Calculated properties

Compound & Symmetry & Case & Theory & Result \\
\hline
MnCo & P4/nmm & - & r2SCAN & heat of formation -0.13 eV atom⁻¹ \\
Ba₈IrAu₂Zn & P2/m & 197Au Mössbauer spectroscopy & r2SCAN & Au Mössbauer ΔE_Q 0.41 mm/s; Au-site V_zz 3.83 ×10²¹ V/m²; quadrupole asymmetry parameter for gold 0.22 \\
Cu2Fe3PdO8 & R-3m & - & r2SCAN & Weiss temperature θ_W -123 K \\
Ir₂HfGa & I4/mmm & 193Ir Mössbauer spectroscopy & r2SCAN & Ir Mössbauer ΔE_Q 2.08 mm/s; Ir-site V_zz 13.5 ×10²¹ V/m²; quadrupole asymmetry parameter for iridium 0.00 \\